Mn4Ir2Co (space group R-3m)
functional: DFT-PBEsol
mean atomic volume: 13.7 Å³/atom

MoSi2 (space group Pnma, no. 62)
functional: DFT-r2SCAN
optical reflectivity at a wavelength of 589 nm: 43.95 %
index of refraction n for 589 nm light: 4.751
imaginary refractive index (589 nm): 0.911
index of refraction n for 193 nm light: 2.848
imaginary refractive index (193 nm): 3.603
experimental value: MoSi2 (C11b, I4/mmm): refractive index = 4.744 (single crystal, at 619.9 nm, in the basal plane, ellipsometry)

MnFe3 (space group Fm-3m)
functional: DFT-HSE06
magnetic moment: 2.95 μB per atom

GaHf6N (space group R-3, no. 148)
functional: MACE-MPA-0 (machine-learned potential)
elastic stiffness coefficient c11: 160.6 GPa
elastic stiffness coefficient c12: 87.95 GPa
elastic stiffness coefficient c13: 72.60 GPa
elastic stiffness coefficient c33: 224.1 GPa
elastic stiffness coefficient c44: 25.75 GPa

MoNb2TiO6 (space group R3, no. 146)
functional: MACE-MPA-0 (machine-learned potential)
remark: doubtful: it relaxed to a cell whose proportions differ from the given one's by over 8%
VRH shear modulus G: 28.51 GPa
modulus of elasticity (Hill average): 81.55 GPa
elastic stiffness coefficient c11: 266.1 GPa
elastic stiffness coefficient c12: 200.8 GPa
elastic stiffness coefficient c13: 168.8 GPa
elastic stiffness coefficient c33: 195.9 GPa

ordered ScAs0.5Sb0.5 (space group R-3m, no. 166)
functional: SevenNet-l3i5 (machine-learned potential)
remark: without LO-TO splitting
highest-frequency Γ mode without LO–TO splitting: 210 cm^-1

MoReSnS6 (space group P3m1, no. 156)
functional: PBEsol+SOC
magnetic moment: 0.08 μB per atom

Ni11Hf9 (space group I4/m, no. 87), 6 GPa
functional: DFT-PBEsol
mean density of states in a window of roughly ±0.4 eV centred on E_F: 0.675 states/eV per atom

Ga8Mn3Hf (space group P3m1, no. 156)
functional: DFT-r2SCAN
optical reflectivity at a wavelength of 589 nm: 66.19 %
index of refraction n for 589 nm light: 3.568
imaginary refractive index (589 nm): 4.620
index of refraction n for 193 nm light: 0.826
imaginary refractive index (193 nm): 2.674

BaCaAl4Se4Te4 (space group C222), -0.75% uniaxial strain along [010]
functional: AM05
theoretical energy band gap: 2.25 eV

fluorite-type SiO2 (space group Fm-3m)
functional: MACE-MPA-0 (machine-learned potential)
remark: doubtful: it includes the strain energy of another functional's geometry
heat of formation: -1.81 eV/atom
experimental value: SiO2 (phase not stated): formation enthalpy = -217.7 kcal/mol (298 K, crystalline)

Nb9AsO25 (space group P4/n, no. 85), -1.5% [110] uniaxial strain
functional: DFT-HSE06
unit cell dimension c: 3.831 angstrom
density: 4.671 g/cc
avg. NN distance r_NN: 1.820 angstrom
minimum distance from Nb to its nearest neighbors: 1.769 angstrom
maximum first-shell bond length around niobium: 2.303 angstrom
⟨ε_⊥⟩: 0.379 %

Pt2Mg4YSr (space group Amm2, no. 38), +1% [100] uniaxial strain
functional: DFT-r2SCAN
mean atomic volume: 23.1 Å³/atom

C4H5N3Se (space group P-1), on the lattice of C4H5N3S
functional: SOGGA11
remark: doubtful
m_h* (harmonic average over directions): 3.612 m_0

Ga2TlAg3S6 (space group I-4, no. 82), using the Ag3TlGa2Se6 cell parameters
functional: DFT-PBEsol
bulk modulus B_0: 30 GPa

Hf4N2AsS (space group P-6m2, no. 187)
functional: DFT-r2SCAN
density: 12.01 g/cc
avg. NN distance r_NN: 2.367 angstrom
a: 3.369 angstrom
unit cell dimension c: 11.95 angstrom
average of the 6 shortest interatomic distances from the N site: 2.268 angstrom